| compound | space group | case | method | remark | result | experiment |
|---|---|---|---|---|---|---|
| HgCdMg$_{2}$Te$_{4}$ | P3m1, trigonal | (11-20) surface, 11.4 Å film | PBEsol | - | calculated smallest direct gap 1.435 eV | - |
| CuScOS | R-3m, rhombohedral | (11-20) surface, 7.2 Å film | HSE06 | - | calculated smallest direct gap 2.265 eV | - |
| Pt$_{2}$SnO$_{6}$ | C2/m, monoclinic | free-standing 2D crystal, 2 layers | rVV10 | - | calculated smallest direct gap 1.820 eV | - |
| SrBa$_{2}$S$_{3}$ | Immm, orthorhombic | (010) surface, 9.3 Å film | HSE06 | - | calculated smallest direct gap 3.216 eV | - |
| CdMgSe$_{2}$ | Cm, monoclinic | (010) surface, 6.4 Å film | HSE06 | - | calculated smallest direct gap 2.956 eV | - |
| LaRb$_{2}$CsF$_{6}$ | C2/m, monoclinic | - | r2SCAN | - | calculated smallest direct gap 6.379 eV | - |
| Al$_{2}$CuSe$_{3}$I | Cm, monoclinic | (010) surface, 9.7 Å film | PBEsol | doubtful: this method may have relaxed the cell to another structure than the given one | calculated smallest direct gap 0.389 eV | - |
| Cd$_{2}$OS | Cm, monoclinic | (010) surface, 3.9 Å film | HSE06 | - | calculated smallest direct gap 2.994 eV | - |
| NaK$_{2}$SbO$_{4}$ | I-4, tetragonal | - | HSE06 | - | calculated smallest direct gap 4.533 eV | - |
| Sc3BiS6 | P21/m | (010) surface, 7.5 Å film | PBEsol | - | calculated smallest direct gap 1.567 eV | - |
| Zn$_{6}$S$_{5}$Se | C2, monoclinic | (100) surface, 17.2 Å film | TM | - | calculated smallest direct gap 2.207 eV | - |
| Ag$_{3}$KTe$_{2}$ | C2/m, monoclinic | - | PBEsol+D3(BJ) | - | calculated smallest direct gap 0.260 eV | - |
| Tl$_{2}$SeBr$_{6}$ | I4/m, tetragonal | (101) surface, 11.8 Å film | HSE06 | - | calculated smallest direct gap 2.936 eV | - |
| BaSn2Te3 | P-1 | - | HSE06 | - | calculated smallest direct gap 1.075 eV; hole mass (harmonic mean over directions) 0.163 m_e | - |
| Ga$_{3}$In$_{3}$SSe$_{5}$ | Cm, monoclinic | - | HSE06+D3 | - | calculated smallest direct gap 1.580 eV | - |
| Al$_{4}$GaP$_{2}$As$_{3}$ | I-4m2, tetragonal | (100) surface, 7.9 Å film | HSE06 | - | calculated smallest direct gap 2.313 eV | - |
| Al$_{2}$Sr$_{3}$Ge$_{4}$ | C2/m, monoclinic | (110) surface, 7.9 Å film | HSE12 | - | calculated smallest direct gap 0.471 eV | - |
| Zn$_{3}$Mg$_{3}$S$_{5}$Se | Cm, monoclinic | (010) surface, 17.7 Å film | mTASK | - | calculated smallest direct gap 4.761 eV | - |
| pyrite-type GeN$_{2}$ | - | - | MS-B86bl | - | calculated smallest direct gap 3.142 eV | - |
| ScBr3 | R-3 | sheet, 4 layers | HSE12 | - | calculated smallest direct gap 4.836 eV | bulk ScBr3 (R-3): optical gap = 3.5 eV (p to d band edge, approximate, optical absorption) |
| Cs2In2As2O | C2/m | (010) surface, 8.7 Å film | HSEsol | - | calculated smallest direct gap 1.495 eV | - |
| TcSrO$_{3}$ | C2/m, monoclinic | (100) surface, 12.2 Å film | HSE06 | - | calculated smallest direct gap 1.669 eV | - |
| NaTaOCl4 | C2/m | - | r²SCAN+rVV10 | - | calculated smallest direct gap 3.217 eV | - |
| InSbS | C2/m | sheet, 1 layer | HSEsol | - | calculated smallest direct gap 2.447 eV | - |
| In2Ga2AlN5 | C2 | - | MS1 | - | calculated smallest direct gap 1.193 eV | - |
| Ra$_{2}$GeO$_{4}$ | I4/mmm, tetragonal | - | HISS | - | calculated smallest direct gap 5.008 eV; hole mass (harmonic mean over directions) 1.252 m_e | - |
| AgFrS | Cmcm, orthorhombic | (100) surface, 10.7 Å film | HSE12 | - | calculated smallest direct gap 2.934 eV | - |
| Zn$_{2}$HgS$_{3}$ | Imm2, orthorhombic | (100) surface, 7.8 Å film | N12-SX | - | calculated smallest direct gap 2.787 eV | - |
| ZnHgCd$_{3}$S$_{5}$ | R3m, rhombohedral | (11-20) surface, 6.1 Å film | PBEsol | - | calculated smallest direct gap 1.596 eV | - |
| marrite (PbAgAsS$_{3}$) | - | (001) surface, 3.6 Å film | HSE06 | - | calculated smallest direct gap 2.567 eV | - |
| InSc$_{2}$N$_{3}$ | Cmcm, orthorhombic | (001) surface, 4.5 Å film | HSE06 | - | calculated smallest direct gap 2.507 eV | - |
| Hg$_{3}$S$_{2}$Se | Cmc2$_{1}$, orthorhombic | (010) surface, 10.9 Å film | PBEsol | - | calculated smallest direct gap 0.408 eV | - |